Computed values

Task: estimate the PBEsol on HSE06 geometries result for C on Ge's site next to a vacancy of Ge in diamond-cubic Ge (Fd-3m) (at the measured lattice, charge -3, spin 1/2, about Cs symmetry, nucleus: Ge with 3 Ge at 2.50 to 2.51 Å, 4.12 Å from the atom with the most spin, mean of 2 alike) (remark: the isotropic part lacks core polarization).
Answer: a<sub>iso</sub>(⁷³Ge) -11.4 MHz and uniaxial part (A∥ − A<sub>iso</sub>)/2 of the Ge-73 hyperfine tensor -0.61 MHz